## Ti2AlN (R-3m)
r²SCAN results
Ti 3d electron count per atom (filled states): 2.7
centroid of the occupied Ti 3d PDOS (E_F = 0): -2.56 eV
Al 3p electron count per atom (filled states): 2.4
centroid of the occupied Al 3p PDOS (E_F = 0): -3.16 eV
N 2p electron count per atom (filled states): 4.1
centroid of the occupied N 2p PDOS (E_F = 0): -5.60 eV

## Cr2O7Zn2 (Cm)
r2SCAN+U results
Zn 3d electron count per atom (filled states): 9.9
occupied Zn 3d band centre relative to the VBM: -5.45 eV
Cr 3d electron count per atom (filled states): 3.9
occupied Cr 3d band centre relative to the VBM: -4.73 eV
O 2p electron count per atom (filled states): 4.9
occupied O 2p band centre relative to the VBM: -4.07 eV

## BaCl8Gd2 (C2/m)
HSE06 results
calculated bandgap energy: 5.13 eV

## C13H13NO5 (Pc)
r2SCAN+rVV10 results
nearest-neighbour H–O distance: 0.97 Å
nearest-neighbour C–H distance: 1.08 Å
nearest-neighbour C–O distance: 1.22 Å
nearest-neighbour C–N distance: 1.33 Å
minimum C–C interatomic distance: 1.36 Å

## PSe2Sn3 (I4/mmm)
r2SCAN+rVV10 results
imaginary dielectric function ε_2 (interband only) at 3 eV: 19
imaginary dielectric function ε_2 (interband only) at 5 eV: 4.6

## GaIr6Zn5 (Immm)
r²SCAN results
mean Bader charge on iridium atoms: -0.67 e
mean Bader charge on zinc atoms: 0.63 e
mean Bader charge on gallium atoms: 0.87 e

## Ge2O7Tl6 (P-3)
r²SCAN results
calculated E_g^dir (with SOC): 1.78 eV

## Ni5S4 (I-42m)
r²SCAN results
imaginary dielectric function ε_2 (interband only) at 0.5 eV: 104
imaginary dielectric function ε_2 (interband only) at 0.75 eV: 65
imaginary dielectric function ε_2 (interband only) at 1 eV: 36
imaginary dielectric function ε_2 (interband only) at 1.25 eV: 20
imaginary dielectric function ε_2 (interband only) at 1.5 eV: 12
imaginary dielectric function ε_2 (interband only) at 2 eV: 9.7